{"compound": "diamond cubic Si", "system": "Pt-C pair (PtSi–CSi), charge -1, spin 1/2, about Cs symmetry, nucleus: Si with 4 Si at 2.35 to 2.37 Å, 5.96 Å from the atom with the most spin, mean of 2 alike", "method": "PBEsol on HSE06 geometries", "remark": "the isotropic part lacks core polarization", "²⁹Si isotropic hf coupling (A_xx + A_yy + A_zz)/3 [MHz]": -31.4, "b(²⁹Si) (A∥ = a + 2b) [MHz]": -1.37}